Computed values

With rev-vdW-DF2, we obtain for an ordered monolayer of C6H6O (R-OH → RO* + H*, R = phenyl, H* on a surface anion) on uncoated wurtzite-phase ZnO (10-10) (surface density 2.39 molecules per nm², 2 in each cell) (remark: this kind of calculation missed its lab check; such tilts were far too large) an average angle between the molecular tails and the surface normal of 68.5 degrees.